DFT results

When La₂CaSi₂ in P4/mbm is calculated with r2SCAN, the quadrupole coupling size (La) is 50.0 MHz, the highest NQR line (La) is 10.5 MHz, the field gradient Vzz (Si) is 2.66 ×10²¹ V/m² and the field gradient's asymmetry (Si) is 0.16. We ran r²SCAN+U on Cu₂Sr₃O₄F₂ in I4/mmm and found that its energy above hull is 30 meV/atom and its density is 5.37 g/cm³.